Calculated properties

At the ωB97X-D3(BJ) level, the gas-phase protolysis Ni(CH3O)Cl + CH3OH → Ni(CH3O)2 + HCl shows a r(Ni–Cl) of the reacting bond in the first reactant of 2.08 angstrom, a Mayer bond index for the Ni-Cl bond that reacts in the first reactant of 1.08, a Ni partial charge in the first reactant (Hirshfeld scheme) of 0.40 e, a separation between the H and O atoms of the second reactant's reacting bond of 0.96 angstrom and a H–O Mayer bond order in the second reactant (reacting bond) of 0.98.